First-principles data

crystal, case, functional, shortest bond length Co-Co [Å], longest bond length Co-Co [Å], bond length Co-Cl (to the adsorbate) [Å]
bare Co(0001) surface, "surface Co atom (bonded to 9 Co, and to Cl of the adsorbate; 0.1 Å above the adsorbate-free surface's top heavy atom; one of 3 alike) beside adsorbed atomic Cl, coverage 1.19 per nm²", r2SCAN+rVV10, 2.43, 2.55, 2.33